Calculated properties

Ba2SrSnO (Imma) was studied in r2SCAN+rVV10, where its Ba-site V_zz equals -10.3 ×10²¹ V/m², its electric field gradient asymmetry η at the barium nucleus equals 0.02, its Ba NQCC (absolute value) equals 58.5 MHz, its frequency of the uppermost Ba NQR line equals 29.3 MHz, its Sr-site V_zz equals -7.72 ×10²¹ V/m² and its electric field gradient asymmetry η at the strontium nucleus equals 0.00.
Ni4AuSe8 (F-43m) was studied in r2SCAN meta-GGA, where its ε_1 at 633 nm equals -1.5 and its imaginary part of the dielectric function at 633 nm equals 14.
Within r2SCAN meta-GGA, ZnP2 (Pna21) is found to have a C44 of 66.6 GPa, a C55 of 49.2 GPa and a C66 of 48.9 GPa.
Within r2SCAN+rVV10 shifted to the HSE06 gap, ordered Ba0.5Sr0.5Br2 (R-3m) is found to have a long-wavelength refractive index of 1.79, a high-frequency relative permittivity of 3.20, a n(589 nm) of 1.82, a zero-frequency electronic birefringence Δn(0) of 0.001, an optical birefringence at 589 nm of 0.001 and an Abbe no. of 36.
half-Heusler MnPdTe was studied in r2SCAN meta-GGA, where its Te 5p electron count per atom (filled states) equals 4.6 and its band center ε_5p − E_F of occupied Te states equals -4.54 eV.
KSn2Cl5 (I4/mcm) was studied in r2SCAN+rVV10, where its mean atoms-in-molecules (AIM) charge on K equals 0.88 e, its mean atoms-in-molecules (AIM) charge on Sn equals 1.32 e and its mean atoms-in-molecules (AIM) charge on Cl equals -0.70 e.
Within r2SCAN meta-GGA, Ti6CoSe2 (P-62m) is found to have an absorptive part of the interband relative permittivity at 0.5 eV of 59, an absorptive part of the interband relative permittivity at 0.75 eV of 54, an absorptive part of the interband relative permittivity at 1 eV of 37, an absorptive part of the interband relative permittivity at 1.25 eV of 44, an absorptive part of the interband relative permittivity at 1.5 eV of 32 and an absorptive part of the interband relative permittivity at 2 eV of 23.
Na2Cu2ZrS4 (C2/m) was studied in r2SCAN meta-GGA, where its Na-site V_zz equals -0.42 ×10²¹ V/m², its electric field gradient asymmetry η at the sodium nucleus equals 1, its Na NQCC (absolute value) equals 1.05 MHz, its frequency of the uppermost Na NQR line equals 0.607 MHz, its Cu-site V_zz equals 1.81 ×10²¹ V/m² and its electric field gradient asymmetry η at the copper nucleus equals 0.33.
Nb6MoRh (I4/mmm) was studied in r2SCAN meta-GGA, where its R(450 nm) equals 58 %, its R(550 nm) equals 62 %, its R(633 nm) equals 65 % and its R(650 nm) equals 66 %.
CaAu6Zn4 (P-6m2) was studied in r2SCAN meta-GGA, where its unscreened Drude plasma frequency ħω_p equals 5.65 eV, its minimum unscreened plasma energy over polarizations equals 5.59 eV, its Q_LSP (−ε′/ε″) at 633 nm equals 1.7, its fraction of incident sunlight absorbed by an opaque specimen equals 21 %, its visible light transmittance of a 10 nm film equals 32 % and its width of the photon-energy range with hyperbolic dispersion equals 0.00 eV.
Co2GaGe (P4/mmm) was studied in r2SCAN meta-GGA, where its shear elastic modulus equals 54.5 GPa, its E-modulus equals 149 GPa, its Poisson ratio (ν) equals 0.36, its mass density equals 9.14 g/cm^3, its K equals 182 GPa and its universal anisotropy equals 0.12.
Within r2SCAN meta-GGA, the 119Sn Mössbauer spectrum of Au4Zn4Sn (I4/m) is found to have a Sn Mössbauer isomer shift with respect to CaSnO3 or SnO2 of 2.89 mm/s, a ΔE_Q(Sn) of 0.03 mm/s, a Sn-site V_zz of -0.37 ×10²¹ V/m² and an electric field gradient asymmetry η at the tin nucleus of 0.00.